| Formula | Symmetry | System | experiment | Theory | Remark | Result |
|---|---|---|---|---|---|---|
| SnSi5 | P3m1, trigonal | - | - | LDA | - | DOS within ~0.4 eV of E_F 0.111 states/eV per atom |
| Sc4AsTe4 | C2/m, monoclinic | neutral Sc monovacancy (V_Sc) (next to 2 As and 4 Te), supercell size: 27 atoms | - | r²SCAN+SOC | - | DOS within ~0.4 eV of E_F 0.128 states/eV per atom |
| WP4 | C2/c | Te substituting for P (next to 2 P and 2 W), 1 in 24 | - | mBEEF | doubtful: it includes the strain energy of another functional's geometry | substitution energy 2.34 eV |
| ZnSe | R3m, rhombohedral | - | ZnSe (F-43m): formation enthalpy -159.1 kJ/mol (298 K) | PET-OMat-S+D3(BJ) (machine-learned potential) | - | ΔE_f -0.65 eV per atom |
| Co3Al2B2 | Cmmm | (100) surface, 5.8 Å film | - | GGA-PBEsol | doubtful: the cells may differ in a second way, such as a distortion that only some of them made, so their differences needn't come from the stated change | DOS within ~0.2 eV of E_F 0.757 states/eV per atom; spin polarization around the Fermi energy -21.96 % |
| Na2In2SiS6 | Cc, monoclinic | neutral interstitial S (S_i), supercell size: 44 atoms | undoped Na2In2SiS6 (monoclinic, Cc): band gap 3.27 eV | r²SCAN+D3(BJ) | - | calculated maximum gap around the Fermi energy 2.195 eV; calculated E_LUMO − E_HOMO 2.195 eV |
| half-Heusler ZrIrAs | - | - | - | HSE12s | - | calculated smallest direct gap 1.034 eV |
| HfVF6 | Fm-3m, cubic | - | - | DD-PBE0 | - | calculated maximum gap around the Fermi energy 5.828 eV; calculated E_LUMO − E_HOMO 5.828 eV; maximum local spin moment 2.732 μB |
| Nb11Mo | Cmmm, orthorhombic | - | - | GGA-PBEsol | - | mean atomic volume 17.3 Å³ per atom |
| La3RhAl3Sn2 | P31m, trigonal | Sb incorporated on the Sn sublattice (Sb_Sn), 1 out of 6 | - | r²SCAN | - | substitution energy -0.52 eV |
| Zn3Al2Se6 | R3, rhombohedral | In incorporated on the Zn sublattice (In_Zn), x_In = 8.33% | - | r²SCAN | doubtful: the moment doesn't fit the electron count, so bands are partly filled on this k-mesh | total magnetization of the cell 0.750 μB; maximum local spin moment 0.181 μB |
| Rb2CdO2 | Pbcn, orthorhombic | (001) face, slab thickness = 9.4 Å | - | GGA-PBEsol | - | VBM depth below vacuum 3.22 eV |